[B2GP-PLYP-D3(BJ)//ωB97X-D3(BJ)] gas-phase dissociative ionization e⁻ + BCl2(OEt) → BCl(OEt)⁺ + Cl + 2 e⁻ (remark: not checked against measurements): reaction threshold energy from thermochemistry at 0 K = 11.41 eV
[ωB97M-V//ωB97X-D3(BJ)] dissociative electron attachment to gas-phase VO(OH)2 yielding O⁻ and V(OH)2 (remark: not checked against measurements; unsure, as CCSD(T) disagrees): reaction threshold energy from thermochemistry at 0 K = 4.28 eV
[r2SCAN-D4//ωB97X-D3(BJ)] the gas-phase dissociative ionization e⁻ + Hf(NMe2)2(NEtMe) → Hf(NMe2)2 + NEtMe⁺ (rearranged) + 2 e⁻ (remark: not checked against measurements): reaction threshold energy from thermochemistry at 0 K = 9.26 eV
[CCSD(T)//ωB97X-D3(BJ)] e + Ru(OAc) → Ru+ + OAc- + e (ion-pair production, gas phase) (remark: not checked against measurements; an atom's spin-orbit lowering may be too small): reaction threshold energy from thermochemistry at 0 K = 7.66 eV
[CCSD(T)//ωB97X-D3(BJ)] gas-phase dissociative ionization e⁻ + GaCl(NMe2) → GaCl + NMe2⁺ + 2 e⁻ (remark: not checked against measurements; a ground state's spin is unsure; the ion is taken intact, though it has a lower isomer): reaction threshold energy from thermochemistry at 0 K = 9.84 eV
[PBE0-D3(BJ)//ωB97X-D3(BJ)] H-loss channel forming OH⁻ in DEA to gaseous H2O (remark: not checked against measurements): reaction threshold energy from thermochemistry at 0 K = 3.29 eV
[PBE0-D3(BJ)//ωB97X-D3(BJ)] OH⁻ formation from RhF(OH) by gas-phase DEA with loss of neutral RhF (remark: not checked against measurements): reaction threshold energy from thermochemistry at 0 K = 1.85 eV
[ωB97M-V//ωB97X-D3(BJ)] dissociative electron attachment to gas-phase HfF4(PH3) yielding F⁻ and HfF3(PH3) (remark: not checked against measurements): reaction threshold energy from thermochemistry at 0 K = 3.67 eV
[B2GP-PLYP-D3(BJ)//ωB97X-D3(BJ)] gas-phase dissociative ionization e⁻ + InCl(OtBu) → In(OtBu) + Cl⁺ + 2 e⁻ (remark: not checked against measurements): reaction threshold energy from thermochemistry at 0 K = 14.85 eV
[ωB97M-V//ωB97X-D3(BJ)] reaction WOCl(g) + e⁻ → WCl⁺(g) + O(g) + 2e⁻ (remark: not checked against measurements): reaction threshold energy from thermochemistry at 0 K = 15.36 eV
[r2SCAN-D4//ωB97X-D3(BJ)] gas-phase dissociative ionization e⁻ + ZnEt(OMe) → Zn(OMe) + C2H5⁺ + 2 e⁻ (remark: not checked against measurements): reaction threshold energy from thermochemistry at 0 K = 10.99 eV
[CCSD(T)//ωB97X-D3(BJ)] the gas-phase ion-pair formation e⁻ + MoCl2(OEt) → MoCl2⁻ + OEt⁺ (rearranged) + e⁻ (remark: not checked against measurements): reaction threshold energy from thermochemistry at 0 K = 7.84 eV